DFT results

Compound  Space group  Case  Functional  Remark  Maximum zone-center phonon frequency (no LO-TO splitting) [cm^-1]
Mg2ThS4  Cmmm  -  DFT (PBEsol)  without LO-TO splitting  308
In3Ga2P2Sb3  R3m  +0.5% uniaxial strain along [0001]  SevenNet-l3i5 (machine-learned potential)  without LO-TO splitting  312
Li3Sb  Fm-3m  +1.2% shear strain between [110] and [001]  DFT (PBEsol)  without LO-TO splitting  351
B2NP  I-42d, #122  at 6 GPa  r2SCAN meta-GGA  without LO-TO splitting  953